Task: estimate the r2SCAN+rVV10 result for the etch step (*O)2SiF2 + F(g) → (*O)SiF3 + *O• (F• breaking the Si-O back bond, from the Si side) on low quartz SiO<sub>2</sub>(0001) with 9.7 F per square nanometre (surface unit cell of 1.44 nm²).
Answer: Bader charge of the reacting O atom at the transition state -1.60 e, Bader charge of the reacting Si atom at the transition state 3.39 e and Bader charge of the reacting F atom at the transition state -0.41 e

Task: estimate the PBEsol on r2SCAN geometries result for a Zn<sub>Al</sub> center in hexagonal Ti<sub>2</sub>AlC (titanium aluminum carbide) (P6<sub>3</sub>/mmc) (remark: not checked against measurements).
Answer: solution energy (against bulk Zn and bulk Al) 0.72 eV